First-principles data

an O vacancy near the interface of amorphous La2O3 on amorphous HfO2, 3.2 Å into the amorphous HfO2 from interface 2, at a site bonded to 3 Hf by DFT-r2SCAN (remark: one site in one model; shallow levels aren't counted; a lower structure may be missing) => stable charge state at the VBM of amorphous La2O3 2 e, equilibrium defect charge in the n-type limit, E_F = E_C of amorphous La2O3 -2 e
oxygen vacancy near the a-La2O3/a-SiO2 interface, 4.4 Å from interface 1 in a-SiO2, coordinated by 2 Si by TASK (remark: one site in one model; shallow levels aren't counted; includes a wider rearrangement of the stack) => stable charge state at the VBM of amorphous La2O3 2 e, equilibrium defect charge in the n-type limit, E_F = E_C of amorphous La2O3 0.00 e